tetragonal silver indium aluminum selenide (AgIn4AlSe8) (space group P-42m)
functional: HSE06
me*: 0.17 m_e

orthorhombic SbNO (space group I2_12_12_1)
functional: HSE06
me*: 0.46 m_e

hexagonal BTe3O3F15 (space group P6_3/m), under biaxial strain of +1.5% in the (0001) plane
functional: r2SCAN
me*: 1.20 m_e

rhombohedral GaAl3P3Sb (space group R3m)
functional: HISS+SOC
me*: 0.25 m_e

As2SO2 (space group C2), +3% biaxial strain in the (001) plane
functional: rev-vdW-DF2
me*: 0.81 m_e

C4Cl3CoO4Pb (space group R3), on the lattice of C4Cl3CoO4Ge
functional: mBJ
me*: 4.55 m_e

triclinic C4H8N10O8 (space group P-1)
functional: r2SCAN+rVV10
remark: doubtful
me*: 4.23 m_e

monoclinic magnesium cadmium zinc sulfide (Mg2CdZnS4) (space group Cm), Cm-type ordering
functional: PBEsol
me*: 0.19 m_e

orthorhombic CH4N2Se (space group Pnma), at the lattice parameters of CH4N2S
functional: rVV10
me*: 1.56 m_e

trigonal LaNiO6Cl (space group P312)
functional: HISS
remark: not the ground state
me*: 0.85 m_e

rhombohedral La3Au3AsP2H3 (space group R3)
functional: TASK
remark: doubtful
me*: 0.61 m_e

Sc2Al3BN6 (space group R3), +3% biaxial strain in the (0001) plane, other dimensions held
functional: SOGGA
me*: 1.43 m_e

rhombohedral In2S2Se (space group R-3m)
functional: rMS-RPBEl
me*: 0.23 m_e

rhombohedral lithium calcium silver chloride (LiCa2AgCl6) (space group R3), +2% biaxial strain in (0001), no Poisson relaxation
functional: optPBE-vdW
me*: 0.55 m_e

C5H5FBrN (space group P21/m), at 6 GPa
functional: HSE06+D3
me*: 1.26 m_e

monoclinic magnesium cadmium zinc sulfide (Mg4CdZnS6) (space group P2/m), at 2 GPa
functional: optB86b-vdW
me*: 0.31 m_e